DFT results

ThSi2-type yttrium disilicide in #141, (001)-plane biaxial strain: +1.5%; DFT-HSE06; electronic density of states near the Fermi level (within about 0.2 eV): 0.335 states/eV per atom; strain energy: 1.872 meV per atom; mean in-plane stress σ_∥ (positive = tensile): 0.768 GPa
Sc3InO in Pmmm; DFT-r2SCAN; lattice parameter a: 3.355 angstrom; cell parameter along the b axis: 4.291 angstrom; lattice constant c: 6.257 angstrom; crystallographic density D_x: 4.898 g/cm^3; average nearest-neighbor distance: 2.388 angstrom
LaAu2ZnAl2 in P-3m1; DFT-r2SCAN; formation energy from the elements: -0.6 eV/atom
Mg4CdZnO6 in #164; DFT-r2SCAN; harmonic mean of the directional hole effective masses: 1.330 m₀
V3Te in Pm-3n; DFT (LDA); ν_VRH: 0.268; polycrystalline P-wave velocity: 6.531 km s⁻¹; transverse elastic wave velocity in the polycrystal: 3.675 km s⁻¹; Debye temperature from elastic constants: 506.6 K
MnCr2SnO6 in #146; MACE-MPA-0 (machine-learned potential); lowest zone-center optical phonon frequency (negative if imaginary): 145.4 cm-1
Sc2InGaN4 in #38; PBEsol0; calculated band gap: 3.3 eV
ScCu4Al in #216; MS2 (remark: doubtful: it includes the strain energy of another functional's geometry); formation energy from the elements: -0.3 eV/atom